The (211) surface of Cd14SnTe16 (I-42m) was studied in r2SCAN+rVV10 (remark: may be polar), where its specific surface energy equals 0.45 J m-2.
Within DFT (r2SCAN), the (210) surface plane of Al2N4SiZn (Pc) is found to have a specific surface energy of 2.25 J m-2.
Within DFT (r2SCAN), the (101) surface of Li2SrBr4 (P-1) is found to have a specific surface energy of 0.18 J m-2.
Within r2SCAN+rVV10, the (110) surface plane of rubidium palladium telluride (Rb2PdTe2) (Immm) is found to have a specific surface energy of 0.30 J m-2.
Within r2SCAN+U, the (110) surface plane of magnesium manganese oxide (Mg9MnO10) (Cmmm) is found to have a specific surface energy of 1.27 J m-2.
The (110) surface of MgAl4SiAs6 (P-421m) was studied in DFT (r2SCAN), where its specific surface energy equals 0.81 J m-2.
Within DFT (r2SCAN), the (011) surface plane of Nb-Pt-Al compound NbPtAl (Cmcm) is found to have a specific surface energy of 2.31 J m-2.
Within DFT (r2SCAN), the (150) surface plane of hafnium platinum nitride (Hf2PtN) (Cmcm) is found to have a specific surface energy of 1.59 J m-2.
The (001) surface of CoAl3O6 (Pc) (no spin) was studied in DFT (r2SCAN), where its specific surface energy equals 1.92 J m-2.
The (10-10) surface plane of vanadium rhenium carbide (VRe3C2) (P63/mmc) was studied in DFT (PBEsol), where its specific surface energy equals 3.35 J m-2.
The (101) surface of CoS2 (P42/nmc) was studied in r2SCAN+rVV10 (remark: perhaps lowered by a distortion), where its specific surface energy equals 0.11 J m-2.
The (010) surface of La2RuCu2 (Cmcm) was studied in DFT (r2SCAN), where its specific surface energy equals 0.69 J m-2.
The (221) surface plane of manganese cobalt silicide (Mn3Co8Si5) (Pm-3m) was studied in DFT (r2SCAN), where its specific surface energy equals 2.58 J m-2.
The (021) surface plane of zirconium ruthenium osmium boride (Zr3Ru2OsB3) (Amm2) was studied in DFT (r2SCAN), where its specific surface energy equals 2.90 J m-2.
Within DFT (r2SCAN), the (10-13) surface of ZnAl2 (P-3m1) is found to have a specific surface energy of 0.89 J m-2.
The (001) surface plane of FK2NbO3 (I4mm) was studied in DFT (r2SCAN), where its specific surface energy equals 0.21 J m-2.
Within DFT (r2SCAN), the (10-12) surface plane of hafnium titanium molybdenum carbide (HfTi2Mo3C6) (P63/mcm) is found to have a specific surface energy of 3.02 J m-2.
Within DFT (r2SCAN), the (100) surface plane of scandium cobalt antimonide (Sc3CoSb2) (Pnma) is found to have a specific surface energy of 1.06 J m-2.
Within DFT (PBEsol), the (01-11) surface of CoNiGaGe2 (P3m1) (no spin) is found to have a specific surface energy of 1.12 J m-2.
Within DFT (r2SCAN), the (013) surface of Fe2Ga (Pnma) is found to have a specific surface energy of 1.74 J m-2.
The (211) surface plane of Ni-Zn compound Ni5Zn8 (I-43m) (spin-unpolarized) was studied in DFT (r2SCAN), where its specific surface energy equals 1.65 J m-2.
Within DFT (r2SCAN), the (331) surface plane of sphalerite-type CdTe (remark: may be polar) is found to have a specific surface energy of 0.38 J m-2.
The (103) surface plane of silver mercury tin sulfide (Ag2HgSnS4) (I-4) was studied in r2SCAN+rVV10, where its specific surface energy equals 0.53 J m-2.
The (20-1) surface plane of Li-Ta-Os compound LiTa4Os5 (C2/m) was studied in DFT (r2SCAN), where its specific surface energy equals 2.94 J m-2.